| Formula | Symmetry | Case | Theory | Result |
|---|---|---|---|---|
| CdPb4S3Se2 | I4mm, tetragonal | ε_biax = +2.25% in the (110) plane | HISS | calculated smallest direct gap 1.416 eV; energy relative to the unstrained cell 8.644 meV/atom; mean in-plane stress, positive in tension 2.097 GPa |
| Ga3La | Pmmn, orthorhombic | - | HSE12s | density of states within about 0.2 eV of the Fermi level 0.219 states/eV per atom |
| AuInRhY | Pmmm, orthorhombic | - | PBEsol+DMFT | largest lasting moment of a d shell in the paramagnet 0.060 μB; largest instantaneous moment of a d shell 1.163 μB; mass enhancement of the quasiparticles 1.049 |
| ClF2Na | P6_3/mmc, hexagonal | - | GW (G₀W₀@PBE) | calculated smallest direct gap 6.768 eV |